Computed values

Compound, Space group, Case, Theory, Calculated band-gap energy [eV]
Ni2Pt2Ag5, Immm, -, r2SCAN meta-GGA, 0.00
Ni5Si, "P-62m, no. 189", "(10-10) surface plane, t_film = 14.7 Å", HSE06 hybrid DFT, 0.00